DFT results

When the (001) surface of K2PrSbS4 (P21) is calculated with r²SCAN+rVV10, the surface energy per unit area is 0.43 J/m^2.
When Re3OsN (P63mc) is calculated with GGA-PBEsol, the bulk modulus K is 418 GPa.
We ran r²SCAN on LiCuBe₆Al (I4₁md) and found that its G-modulus is 117 GPa and its E is 259 GPa.
We ran r²SCAN+rVV10 on Sc3As2Te (P-3m1) and found that its G-modulus is 58 GPa and its E is 141 GPa.
When La₃Cu₃Bi₂Sb₂ (I2₁3) is calculated with r²SCAN, the net magnetic moment μ is 0.00 μB per atom.
When Cu2HfO3 (P63/mcm) is calculated with r²SCAN+U, the atomic volume is 13.3 A^3/atom.
When Ca₂Mg(CO₃)₃ (C2) is calculated with r²SCAN, the r2SCAN electronic dielectric constant is 2.61.
When Pb₂S₅ (C2) (temperature: 300, bands: hse06, carriers: holes, doping: 19) is calculated with AMSET (r²SCAN's bands fitted to HSE06's, with spin-orbit coupling), the μh (AMSET, 300 K) is 37 cm²/(V s), the hole mobility μh at 300 K along the second-highest-mobility axis (AMSET) is 42 cm²/(V s), the ratio of POP to total scattering rate for holes in the pristine crystal at T = 300 K is 96 %, the intrinsic hole–polar-phonon scattering rate at 300 K is 157.5 per ps, the μp from AMSET at 300 K and 10¹⁹ holes/cm³ is 88 cm²/(V s) and the hole conductivity σp from AMSET (10¹⁹ holes/cm³, 300 K) is 141 S/cm.
When CsAu₂In₃ (R-3m) is calculated with GGA-PBEsol, the line resistivity at 8 nm linewidth and 300 K (square cross-section, spin-orbit effects included) is 35.6 μΩ-cm.
When spinel manganese thiochromite is calculated with HSE (remark: without scattering by spins), the κph(300 K) along a from HSE06 Boltzmann transport calculations is 19.09 W/m·K, the BTE-calculated LTC along the b axis at 300 K using HSE06 is 19.09 W/m·K, the c-axis lattice thermal conductivity at 300 K from the Boltzmann transport equation with HSE06 is 19.09 W/m·K, the average lattice thermal conductivity without isotope scattering at 300 K from the Boltzmann transport equation using HSE06 is 19.34 W/m·K and the largest eigenvalue of the κl tensor at 300 K (HSE06 + BTE) is 19.09 W/m·K.
When NbGeAs (P4/nmm) is calculated with r²SCAN, the net magnetic moment μ is 0.00 μB per atom.
When Zn4Be3Ge3O13 (P-43n) is calculated with r²SCAN, the pressure derivative of the average refractive index (dn/dP) is -0.62 10⁻³ per GPa, the stress-optical constant C_max is 5.44 per TPa, the largest longitudinal-mode acousto-optic figure of merit is 0.55 10⁻¹⁵ s³/kg and the maximum Brillouin figure of merit n⁷p²/(ρv) is 1.7 10⁻⁹ m² s/kg.